Ca2 O3 Zn1 [Immm], neutral antisite Ca on the Zn sublattice, 30-atom cell, from the pure elements
functional: DFT (LDA)
remark: doubtful: it includes the strain energy of another functional's geometry
formation energy: -3.92 eV

Ga2SeS [R3m], sheet, 1 layer
functional: r²SCAN+D3(BJ)
calculated minimum direct band gap: 2.882 eV